Formula, Space group, Case, Method, Result
Al₂BiAsTe₄, "P2/m, #10", -, MGGAC, density of states N(E) averaged over approximately E_F ± 0.4 eV 0.477 states/eV per atom
NbWMo₂Se₈, "Pmm2, #25", -, rVV10, density of states N(E) averaged over approximately E_F ± 0.4 eV 0.371 states/eV per atom; shear modulus (VRH average) 29.13 GPa; isotropic Young's modulus in the Voigt–Reuss–Hill (VRH) scheme 73.13 GPa; Poisson's ratio (Hill) 0.256
Ti₆Zn₄AlCd, "C2/m, #12", -, DFT-LDA, density of states N(E) averaged over approximately E_F ± 0.4 eV 1.015 states/eV per atom; largest on-site spin moment 0.000 μ_B
NbPt₃, "Pm3̄m, #221", -, LDA (VWN), density of states N(E) averaged over approximately E_F ± 0.4 eV 1.165 states/eV per atom
La₃Bi₆SbAs₂, "C2/m, #12", (010) in-plane biaxial strain of -0.5%, MVS, density of states N(E) averaged over approximately E_F ± 0.4 eV 0.534 states/eV per atom
Mg2CaBN3, P63/mmc, -, optB88-vdW, density of states N(E) averaged over approximately E_F ± 0.4 eV 0.210 states/eV per atom
Y₃PdLiAg, "I4/mmm, #139", -, HSE06 hybrid DFT, density of states N(E) averaged over approximately E_F ± 0.4 eV 0.619 states/eV per atom; highest Γ-point phonon frequency of the simulation cell 330.4 cm^-1; mixing energy relative to Y₃PdAg₂ and Y₃PdLi₂ in the P4/mmm structure -19.34 meV atom⁻¹
Zr₂Ti₃VC₆, "P4/mmm, #123", -, r2SCAN+SOC, density of states N(E) averaged over approximately E_F ± 0.4 eV 0.272 states/eV per atom
Ti₈Fe₃Ni, "P422, #89", constrained to the Zr₈Fe₃Ni lattice, DFT (PBEsol), density of states N(E) averaged over approximately E_F ± 0.4 eV 1.478 states/eV per atom
hexagonal titanium diboride, -, -, r2SCAN meta-GGA, density of states N(E) averaged over approximately E_F ± 0.4 eV 0.135 states/eV per atom; ħω_p (directional average) 3.710 eV; in-plane Drude plasma frequency 3.802 eV; ρ × λ (directional average) 22.76 10⁻¹⁶ Ω m²; basal-plane resistivity scaling figure of merit (ρ_0λ) 20.92 10⁻¹⁶ Ω m²; ρ × λ parallel to the c axis 27.62 10⁻¹⁶ Ω m²
Sc₃SiO, "Pm3̄m, #221", -, WC, density of states N(E) averaged over approximately E_F ± 0.4 eV 0.857 states/eV per atom; highest Γ-point phonon frequency of the simulation cell 544.1 cm^-1
W2S3Se, Imm2, -, r2SCAN meta-GGA, density of states N(E) averaged over approximately E_F ± 0.4 eV 0.398 states/eV per atom
TiIrRhPt, Pmmm, -, HSEsol, density of states N(E) averaged over approximately E_F ± 0.4 eV 0.321 states/eV per atom; mixing energy relative to TiIrPt₂ and TiIrRh₂ in the P4/mmm structure -56.57 meV atom⁻¹
ScMnAu4, P4/mmm, -, DFT (PBEsol), density of states N(E) averaged over approximately E_F ± 0.4 eV 0.356 states/eV per atom; near-E_F spin polarization 3.96 %; largest on-site spin moment 3.909 μ_B
NiBiSe, "Pmn2₁, #31", -, r2SCAN+rVV10, density of states N(E) averaged over approximately E_F ± 0.4 eV 0.519 states/eV per atom
Sc₆SiGe₂Se₃, "C2/m, #12", -, DFT (PBEsol), density of states N(E) averaged over approximately E_F ± 0.4 eV 0.297 states/eV per atom; shear modulus (VRH average) 44.83 GPa; isotropic Young's modulus in the Voigt–Reuss–Hill (VRH) scheme 113.8 GPa; highest Γ-point phonon frequency of the simulation cell 334.6 cm^-1; mixing energy relative to Sc₂GeSe and Sc₂SiSe in the R3̄m structure 0.004 meV atom⁻¹; Poisson's ratio (Hill) 0.270
MoAl₃, "Fmmm, #69", -, MS2, density of states N(E) averaged over approximately E_F ± 0.4 eV 0.699 states/eV per atom
ZrNbGa, "I4/mmm, #139", -, HSE12s, density of states N(E) averaged over approximately E_F ± 0.4 eV 0.668 states/eV per atom
Y₄Zr₂CN₅, "C2/m, #12", -, BEEF-vdW, density of states N(E) averaged over approximately E_F ± 0.4 eV 0.165 states/eV per atom; mixing energy relative to Y₂ZrN₃ and Y₂ZrC₃ in the P3̄m1 structure 2.376 meV atom⁻¹
HgSb₂, "P3̄m1, #164", -, r2SCAN meta-GGA, density of states N(E) averaged over approximately E_F ± 0.4 eV 0.298 states/eV per atom
δ′-niobium nitride, "P6₃/mmc, #194", -, rMGGAC, density of states N(E) averaged over approximately E_F ± 0.4 eV 0.177 states/eV per atom
HfTaS₂Se₂, "P2/m, #10", -, r2SCAN+D3(BJ), density of states N(E) averaged over approximately E_F ± 0.4 eV 0.375 states/eV per atom
HfSc₃Ta₄Ga₄, "I4mm, #107", "-4.5% strain along [100], no Poisson relaxation", HSE06 hybrid DFT, density of states N(E) averaged over approximately E_F ± 0.4 eV 0.502 states/eV per atom; energy difference ΔE with respect to the unstrained lattice 39.25 meV atom⁻¹; axial stress under uniaxial loading (tensile positive) -15.02 GPa
CaRhSn, P4/nmm, -, AM05, density of states N(E) averaged over approximately E_F ± 0.4 eV 0.668 states/eV per atom